Calculated properties

* CuO2 (copper peroxide) (Fd-3m): DFT-PBE net magnetization 0.33 μ_B/atom
* vanadium tin sulfide VSnS4, two-dimensional (2D) nanosheet, isotropic in-plane strain of +0.75%: DFT-PBE net magnetization 0.13 μ_B/atom
* iron bismuth selenide FeBi2Se4, two-dimensional (2D) nanosheet, isotropic in-plane strain of +6%: MS2 net magnetization 0.57 μ_B/atom
* ReSSe, two-dimensional (2D) nanosheet: DFT-PBEsol net magnetization 0.00 μ_B/atom
* Fe2Ni (P-3m1), -3.6% biaxial strain in the (0001) plane: DFT-PBE net magnetization 1.89 μ_B/atom
* intermetallic NiAg (P4/mmm): DFT-r2SCAN net magnetization 0.22 μ_B/atom
* hcp cobalt: DFT-r2SCAN net magnetization 1.74 μ_B/atom [measured: saturation moment per atom = 1.73 μB (bulk value)]
* BaCaRuO4 (I4mm): DFT-HSE06 net magnetization 0.29 μ_B/atom
* barium strontium ruthenium oxide BaSrRu2O6 (Fm-3m): DFT (LDA) net magnetization 0.21 μ_B/atom
* cubic VPbO3 (Pm-3m): PW91 (remark: doubtful) net magnetization 0.18 μ_B/atom
* barium strontium manganese oxide BaSr2Mn2O6 (I4/mmm): DFT-r2SCAN net magnetization 0.73 μ_B/atom
* MnGeO3 (manganese metagermanate) (R3c), under an applied pressure of 7.5 GPa: DFT-r2SCAN (remark: not the ground state) net magnetization 1.00 μ_B/atom
* FeNbS4 (P-6m2), spins alternating (0001) planes: PBE+D3(BJ) net magnetization 0.00 μ_B/atom
* calcium manganese nitride CaMnN2 (P63/mmc): rSCAN net magnetization 0.75 μ_B/atom
* barium ruthenium niobium oxide Ba2RuNbO6 (P4/mmm), +1% [110] uniaxial strain: DFT-r2SCAN net magnetization 0.12 μ_B/atom
* Ni (nickel) (Fm-3m): WC net magnetization 0.60 μ_B/atom [measured: saturation moment per atom = 0.6 μB (fcc)]
* FeCoP (Amm2): TPSS net magnetization 0.71 μ_B/atom
* iron nickel germanide FeNi2Ge (P4/mmm), (001) in-plane biaxial strain of -1%: DFT (LDA) (remark: not the ground state) net magnetization 0.57 μ_B/atom
* MnAl (manganese aluminum) (Pm-3m), +1.5% [110]/[001] shear strain: DFT (LDA) net magnetization 0.89 μ_B/atom
* Na2CoSiO4 (C2/m): DFT-PBE net magnetization 0.38 μ_B/atom
* cadmium zinc manganese oxide CdZnMn4O8 (F222): DFT-PBEsol net magnetization 0.00 μ_B/atom
* RuNbO4 (Cmmm): DFT (LDA) net magnetization 0.12 μ_B/atom
* TiVO4 (I-4m2): DFT-PBEsol net magnetization 0.16 μ_B/atom
* intermetallic Fe2PtPd (Pmmm): WC net magnetization 1.61 μ_B/atom
* sodium cadmium chromium fluoride NaCdCrF6 (P-31c): DFT-r2SCAN net magnetization 0.33 μ_B/atom
* manganese cobalt germanide Mn4CoGe3 (P-31m): DFT-PBE net magnetization 1.53 μ_B/atom
* LiMnO2 (lithium manganese(III) oxide) (P2/c), under an applied pressure of 4 GPa: PBE+U net magnetization 0.00 μ_B/atom
* MnCoSSe (R3m): DFT-r2SCAN net magnetization 0.30 μ_B/atom
* LaMnGa2 (P4/mmm), +2.4% biaxial strain in the (001) plane, other dimensions held: DFT-PBEsol net magnetization 0.82 μ_B/atom
* intermetallic Fe2Pt3Ni3 (C2/m), (001) in-plane biaxial strain of +1%: DFT-PBE net magnetization 1.07 μ_B/atom
* MnCoNi6 (P4/mmm), -1.5% uniaxial strain along [001]: DFT-r2SCAN net magnetization 1.27 μ_B/atom
* MnMgOSe (Pm), (010) in-plane biaxial strain of +2%: DFT-PBE net magnetization 0.00 μ_B/atom